Calculated properties

At the LC-ωPBE-D3(BJ)/SMD//B3LYP-D4 level, the aqueous cleavage of the Hf-N bond of Hf(NH2)3-NHHf(NH2)3 (a cluster model of a nitrogen-rich nitride of Hf) by water (3 further explicit waters, in pure water, hydrolysis) (remark: this method missed its lab check; the change with temperature is unreliable; the metal has fewer neighbors than in many solids, so may react far more easily than its film; the metal may hold too few waters; ωB97M-V's barriers on metals are below measured ones; forms with a further bridge, which can be much lower, were left out) shows a common logarithm of the transition-state theory (TST) rate per bond per second in pure water at 80 °C of 4.3 and a common logarithm of the transition-state theory (TST) rate per bond per second in pure water at 160 °C of 5.8.
At the LC-ωPBE-D3(BJ)/SMD//B3LYP-D4 level, the aqueous cleavage of the Si-O bond of Si(C2H5)(OH)2-OSiH3 (a cluster model of a low-k film or a silane's monolayer) by water (microsolvated by 3 additional waters, in pure water, associative channel) (remark: this method missed its lab check; the change with temperature is unreliable) shows a common logarithm of the transition-state theory (TST) rate per bond per second in pure water at 80 °C of -5.2 and a common logarithm of the transition-state theory (TST) rate per bond per second in pure water at 160 °C of -3.7.
At the PBE0-D3(BJ)/SMD//B3LYP-D4 level, the aqueous cleavage of the Ti-N bond of Ti(OOH)(OH)2-NHTi(OH)3 (a cluster model of titanium nitride in peroxide) by water (hydrolysis pathway, in pure water, 3 extra water molecules treated explicitly) (remark: this method missed its lab check; the change with temperature is unreliable; the metal has fewer neighbors than in many solids, so may react far more easily than its film; the metal may hold too few waters; ωB97M-V's barriers on metals are below measured ones; forms with a further bridge, which can be much lower, were left out) shows a common logarithm of the transition-state theory (TST) rate per bond per second in pure water at 80 °C of 8.9 and a common logarithm of the transition-state theory (TST) rate per bond per second in pure water at 160 °C of 8.0.
According to PBE0-D3(BJ)/SMD//B3LYP-D4, the aqueous cleavage of the Si-O bond of Si(OSiH3)2(CH3)-OSiH3 (a cluster model of a low-k organosilicate) by NH3 (3 further explicit waters, etchant at 1 mol/L, associative path) (remark: this method missed its lab check; the change with temperature is unreliable) has a log10 k (Eyring, per bond, k in s⁻¹, 80 °C, 1 M etchant) of -8.5.